DFT results

* Ni₇Pd₃Au₂ [P-1, No. 2], (001)-oriented surface: DFT-r2SCAN E_vac − EF 4.97 eV
* CdSnN2 [Pna21]: r2SCAN+rVV10 volume per atom 15.5 Å³/atom
* Rb₂PtTe₂ [Immm, No. 71], (110)-oriented surface: r2SCAN+rVV10 valence band maximum below the vacuum level 3.31 eV
* Zr₄Ni₄Sn₃Sb [P-43m, No. 215]: DFT-r2SCAN formation enthalpy -0.76 eV/atom
* InGa₂P₃ [Cc, No. 9]: DFT-r2SCAN formation enthalpy -0.46 eV/atom
* Nb₈W₅Ir₃ [Pmmm, No. 47]: DFT-r2SCAN elastic shear modulus 122 GPa, Young's modulus E 316 GPa
* La₇PmBi₇IO₃₂ [P1, No. 1]: DFT-HSE06 (remark: 4f levels left out) computed VBM–CBM gap 1.45 eV
* Ca₄NiO₆ [R-3c, No. 167]: DFT-r2SCAN elastic shear modulus 72 GPa, Young's modulus E 181 GPa
* HfTi₂TaNbC₅ [Cm, No. 8]: DFT-r2SCAN formation energy with respect to competing phases 24 meV per atom, electronic density of states at the Fermi level N(EF) 0.25 per eV per atom
* LaSnAsO [P-3m1, No. 164]: r2SCAN+rVV10 Wulff-averaged surface energy 0.47 J/m2, Wulff area fraction of the main facet family 51 %, Wulff shape flatness 1.96, elongation of the Wulff shape 1, particle sphericity from the Wulff construction 0.79, 5 nm particle formation energy -1.875 eV/atom
* Cu₃OCl [Cmme, No. 67]: DFT-HSE06 computed minimum direct band gap 2.21 eV
* K₃(SH)₂(SeH) [P-1, No. 2]: DFT-r2SCAN calculated density 2.02 g/cm3, formation energy with respect to competing phases 2 meV per atom, atomization energy per atom 2.88 eV/atom
* Ti₂GaGe₃ [Pmma, No. 51]: DFT-r2SCAN volume per atom 15.9 Å³/atom
* LuAlO₃ [Pnma, No. 62], (100)-oriented surface: DFT-r2SCAN γ_surf 1.88 J/m2
* HfTaB4 [R3m]: DFT-r2SCAN calculated density 11.48 g/cm3, formation energy with respect to competing phases 26 meV per atom, atomization energy per atom 7.39 eV/atom, electronic density of states at the Fermi level N(EF) 0.17 per eV per atom
* Ba₃HgMn₂(SO₄)₆ [P312, No. 149]: r2SCAN+U elastic shear modulus 22 GPa, Young's modulus E 53 GPa
* RuPtGa₃ [I4mm, No. 107], (103)-oriented surface: DFT-r2SCAN γ_surf 1.21 J/m2
* Ir₃In₃As₄ [Im-3m, No. 229]: DFT-HSE06 computed VBM–CBM gap 0.00 eV
* LaTa₇O₁₉ [P-6c2, No. 188]: DFT-r2SCAN volume per atom 12.5 Å³/atom
* PoO(TeO₃) [Ima2, No. 46]: r2SCAN+rVV10 formation enthalpy -1.13 eV/atom
* LaMgCu [P-62m]: DFT-r2SCAN formation enthalpy -0.16 eV/atom
* Ir₂ZrAl [P4/mmm, No. 123], (101)-oriented surface: DFT-r2SCAN E_vac − EF 4.42 eV
* Th₃CO₄ [R-3m, No. 166]: a fit to the RPA's screening (on r2SCAN's bands) range-separation parameter 1.41 Å⁻¹
* MgHfO₃ [R3c, No. 161]: derived from a search for surface states (r2SCAN) (remark: may differ on a face or cut of like energy) surface band gap as a percentage of the bulk gap at the semi-local level 72 %